Simulation summary

DFT-PBEsol gives the CN-functionalized carbon face of +1%-strained 3C-SiC(111) (remark: counted from the hydrogen-terminated face) an added surface stress of -1.98 N/m.
DFT-PBEsol predicts that CF3/Si(111) (remark: counted from the hydrogen-terminated face) has an added surface stress of -5.78 N/m.
LDA gives Si(111) with mixed F/H/OLi termination (1/3 ML each) under −3% strain (remark: counted from the hydrogen-terminated face) an added surface stress of 0.134 N/m.
DFT-PBEsol predicts that the C-polar (111) surface of zinc-blende SiC with a mixed monolayer (⅓ CH3, ⅔ H) under an applied strain of −1% (remark: counted from the hydrogen-terminated face) has an added surface stress of 0.329 N/m.